Within DD-PBE0 on HSE06 geometries, the Rh_Ga defect in ZnGaInO4 in #10 (Ga and Zn ordered in rows, charge -1, spin 1/2, about Cs symmetry, nucleus: Zn with 4 O at 1.95 to 1.99 Å, 3.14 Å from the atom with the most spin, mean of 2 alike) (remark: the isotropic part lacks core polarization) is found to have an isotropic hyperfine coupling constant of ⁶⁷Zn of -5.04 MHz and a ⁶⁷Zn anisotropic hyperfine constant b (A∥ = a + 2b) of -0.68 MHz. Within hybrid DFT (HSE06), Ag on Zn's site next to F on O's site in wurtzite ZnO in P63mc (charge +1, spin 1/2, about Cs symmetry, nucleus: Zn with 4 O at 1.95 to 1.99 Å, 3.06 Å from the atom with the most spin, mean of 2 alike) (remark: the isotropic part lacks core polarization) is found to have an isotropic hyperfine coupling constant of ⁶⁷Zn of -6.02 MHz and a ⁶⁷Zn anisotropic hyperfine constant b (A∥ = a + 2b) of 0.83 MHz. Within hybrid DFT (HSE06), Zn on Ga's site next to a vacancy of O in beta-Ga2O3 in C2/m (charge 0, spin 1/2, on the O site with 3 Ga at a mean 1.91 Å and the Ga site with 6 O at a mean 2.00 Å, about C1 symmetry, nucleus: Zn with 5 O at 1.96 to 2.16 Å, part of the defect, 3.38 Å from the atom with the most spin) (remark: this charge is never the stable one; the isotropic part lacks core polarization) is found to have an isotropic hyperfine coupling constant of ⁶⁷Zn of 10.6 MHz and a ⁶⁷Zn anisotropic hyperfine constant b (A∥ = a + 2b) of 2.04 MHz. Within PBEsol on HSE06 geometries, O_N-Zn_Al in AlN (charge +1, spin 1/2, about Cs symmetry, nucleus: Zn with 3 N at 1.92 to 2.13 Å and 1 O at 2.15 Å, part of the defect, 2.13 Å from the atom with the most spin) (remark: the isotropic part lacks core polarization) is found to have an isotropic hyperfine coupling constant of ⁶⁷Zn of -24.4 MHz and a ⁶⁷Zn anisotropic hyperfine constant b (A∥ = a + 2b) of 7.06 MHz.